## lead manganese titanium oxide Pb₂MnTiO₆ (I4mm)
r²SCAN results
formation energy: -2.10 eV per atom

## LiMnTiBr6 (P-1)
r2SCAN+U+rVV10 results
formation energy: -1.44 eV per atom

## rubidium aluminum oxide Rb₃AlO₃ (C2/m)
r²SCAN results
formation energy: -2.11 eV per atom

## tantalum aluminum boride Ta₂AlB₆ (P6/mmm)
PBE results
formation energy: -0.42 eV per atom

## Fe₂P₂O₇ (P1̄)
r2SCAN+U results
formation energy: -2.23 eV per atom

## lutetium boride Lu₃B₁₆ (Amm2)
r²SCAN results
formation energy: -0.39 eV per atom

## ordered NbSe₁.₅S₀.₅ (P3m1)
optB86b-vdW results
formation energy: -0.93 eV per atom

## radium strontium thorium oxide RaSrTh₂O₆ (R3)
r²SCAN results
formation energy: -3.58 eV per atom

## cesium silver selenide CsAg₃Se₂ (P3̄m1)
HSE06 results
formation energy: -0.56 eV per atom

## SmCrTeO₆ (P3̄1c)
r2SCAN+U results
formation energy: -2.39 eV per atom

## cobalt beryllium germanide Co₂BeGe₂ (I4/mmm)
r²SCAN results
formation energy: 0.12 eV per atom

## Mg-Pt-Sn compound Mg₂Pt₂Sn (P4/mbm)
r²SCAN results
formation energy: -0.66 eV per atom

## Y₂O₂Se (P3̄m1)
PBE results
formation energy: -3.11 eV per atom

## Ta₃Ni₃BP₂ (P6̄)
r²SCAN results
formation energy: -0.71 eV per atom

## calcium tin sulfide CaSnS₂ (Pmmn)
vdW-DF-cx results
formation energy: -1.35 eV per atom

## Ca₃Co₂O₅Br₂ (I4/mmm)
r2SCAN+rVV10 results
formation energy: -2.18 eV per atom